First-principles data

At the GGA-PBE level, MoO6W in P4/n (remark: doubtful) shows a hole eff. mass (directional harmonic avg.) of 3.155 m_e.

According to LDA, Mo3Te8W in Pmm2 (remark: doubtful) has a hole eff. mass (directional harmonic avg.) of 1.287 m_e.

At the PBE+U level, ScBi2FeO6 in R3 (+2% biaxial strain in the (0001) plane) (remark: doubtful) shows a hole eff. mass (directional harmonic avg.) of 1.645 m_e.

At the GGA-PBE level, Ge2K2O7Si2 in P-3m1 shows a hole eff. mass (directional harmonic avg.) of 2.496 m_e.

At the GGA-PBE level, yttrium scandate (YScO3) in P6_3/mmc (+3% biaxial strain in the (0001) plane) (remark: doubtful) shows a hole eff. mass (directional harmonic avg.) of 0.940 m_e.

At the GGA-PBE level, a two-dimensional (2D) nanosheet of indium monosulfide (InS) (-1.6% uniaxial strain in its plane, at right angles to a shortest lattice vector) (remark: doubtful) shows a hole eff. mass (directional harmonic avg.) of 4.105 m_e.

According to r²SCAN, AgCl2Na in P3m1 (remark: doubtful) has a hole eff. mass (directional harmonic avg.) of 1.573 m_e.

According to mBJ, zirconia (ZrO2) in P4_2/nmc (-4.5% biaxial strain in the (100) plane, other dimensions held) (remark: doubtful) has a hole eff. mass (directional harmonic avg.) of 1.361 m_e.

According to r²SCAN, GeSiO4 in Cmmm has a hole eff. mass (directional harmonic avg.) of 1.270 m_e.

At the LDA level, GeHf3O8 in Immm shows a hole eff. mass (directional harmonic avg.) of 1.742 m_e.

At the GGA-PBEsol level, MgO8Zn7 in Pm (-0.5% uniaxial strain along [001]) shows a hole eff. mass (directional harmonic avg.) of 0.513 m_e.

At the SCAN level, MgO6Sn5 in P4mm (+1.5% biaxial strain in the (001) plane) shows a hole eff. mass (directional harmonic avg.) of 1.438 m_e.

At the r²SCAN level, BiNa2O6Sb in R3 shows a hole eff. mass (directional harmonic avg.) of 4.350 m_e.

According to r²SCAN, magnesium sulfate (MgSO4) in Cmcm (-0.5% biaxial strain in the (001) plane) has a hole eff. mass (directional harmonic avg.) of 2.085 m_e, a ΔE vs. the undeformed cell of 0.507 meV/atom and an avg. in-plane stress (+ = tension) of -1.083 GPa.

At the r²SCAN+D3(BJ) level, Br6CsGe2K in Pm (-3% uniaxial strain along [100]) (remark: doubtful) shows a hole eff. mass (directional harmonic avg.) of 2.064 m_e.

At the GGA-PBEsol level, Al4As2PSb in I-4 (+2.4% biaxial strain in the (110) plane, other dimensions held) shows a hole eff. mass (directional harmonic avg.) of 0.218 m_e, a ΔE vs. the undeformed cell of 13.43 meV/atom and an avg. in-plane stress (+ = tension) of 3.654 GPa.

At the GGA-PBE level, Ge5SSeTe3 in Cm (+3% uniaxial strain along [010]) shows a hole eff. mass (directional harmonic avg.) of 0.210 m_e, a ΔE vs. the undeformed cell of 4.576 meV/atom and an applied uniaxial stress (σ > 0 for tension) of 1.976 GPa.

At the LDA level, cuprite cuprous oxide (+2% uniaxial strain along [110]) shows a hole eff. mass (directional harmonic avg.) of 0.319 m_e, a ΔE vs. the undeformed cell of -0.858 meV/atom and an applied uniaxial stress (σ > 0 for tension) of -0.629 GPa. As measured, unstrained Cu2O (Pn-3m) has a hole mass of 0.58 m_e (cyclotron resonance).

At the GGA-PBEsol level, AsGa2InP2 in P3m1 shows a hole eff. mass (directional harmonic avg.) of 0.121 m_e.

According to LDA, cadmium metastannate (CdSnO3) in C2/m (remark: doubtful) has a hole eff. mass (directional harmonic avg.) of 1.521 m_e.

At the r²SCAN+D3(BJ) level, germanium tetrafluoride (GeF4) in I4/mmm (at 2 GPa) (remark: doubtful) shows a hole eff. mass (directional harmonic avg.) of 2.511 m_e.

At the rev-vdW-DF2 level, GeO8Si3 in Immm (+3% biaxial strain in the (010) plane) shows a hole eff. mass (directional harmonic avg.) of 1.302 m_e.

At the SCAN level, Al3N2P in Cmc2_1 (remark: doubtful) shows a hole eff. mass (directional harmonic avg.) of 1.012 m_e.

At the GGA-PBE level, cubic strontium titanate in Pm-3m (at 4.5 GPa) (remark: doubtful) shows a hole eff. mass (directional harmonic avg.) of 1.131 m_e.